Simulation summary

Compound, Space group, Method, Remark, ω_max(Γ) [1/cm]
HfTi3Si3Ge, Pm, PET-OMAD-S (machine-learned potential), without LO-TO splitting, 438